Calculated properties

Experimentally, GaSbO4 (tetragonal, P42/mnm) has a density of 6.54 g/cm³ (powder, experimental density). According to r²SCAN+rVV10, GaSbO₄ (P-42₁m, #113) has a density of 6.61 g/cm³ and a cohesive energy of 4.74 eV/atom.
According to r²SCAN, the Ba₂PtHg(100) surface (Fm-3m, #225) has a surface energy of 0.46 J/m2.
According to PET-MAD, by classical dynamics, NaBaBO3 (C2/m) (element: Na, temperature: 600, vacancies: 2) (remark: an upper limit) has a log10 of Na's tracer diffusion coefficient (or its upper limit) at 600 K with 2% of its sites empty, in dynamics under a universal potential of -7.45 cm²/s and a log10 of Na's ionic conductivity (or its upper limit) at 600 K with 2% of its sites empty, in dynamics under a universal potential of -2.89 S/cm.
At the r²SCAN level, the B2 RhBe(110) surface shows a surface energy of 2.43 J/m2.
According to r²SCAN, SrCaNi₄ (R-3m, #166) has a formation energy of -0.01 eV/atom.
At the r²SCAN level, ErLuCl₆ (R-3, #148) shows a volume of 27.3 Å³/atom.
When ThOSe (P4/nmm) is measured, the density is 9.49 g/cm³ (PbFCl type, X-ray density, X-ray diffraction). According to optB86b-vdW, ThOSe (P4/nmm, #129) has a density of 9.51 g/cm³.
At the r²SCAN level, Pd₆Tl₂H (Fm-3m, #225) shows a volume of 14.9 Å³/atom.
According to VASP (PBEsol with hybrid band edges), WS2 with 50% WSe2, doped with 10^20.66 cm⁻³ Nb, grown at 650 °C with anion share 0.7 has a log10 of the holes per cm³ of 20.66, a log10 of the solubility per cm³ of 20.32 and a supersaturation of 0.238 eV.
In the lab, La2O3 (P-3m1) shows a band gap of 6.0 eV (approximate). At the r²SCAN level, hexagonal La₂O₃ (P-3m1, #164) shows a theoretical band gap of 4.23 eV.
According to HSE, PbInF₇ (P2₁, #4) has a theoretical band gap of 4.06 eV.
According to r²SCAN+rVV10, Hf₂SnSb₃ (P-4m2, #115) has a formation energy of -0.44 eV/atom.